crystal  symmetry  system  functional  result
HfNb$_2$N$_3$  No. 164  -  PBE  atomic volume 11.1 Å³ per atom
GeYSbSe4  -  sheet  rev-vdW-DF2  ionization energy 6.09 eV